We ran r²SCAN on Mo at the Σ5 (210)[001] symmetric tilt grain boundary in fcc Cu (substituting for Cu, 3.5 solute atoms per nm²) (remark: the functionals differ on the solute's moment) and found that its μ(Mo solute) is 0.55 Bohr magnetons.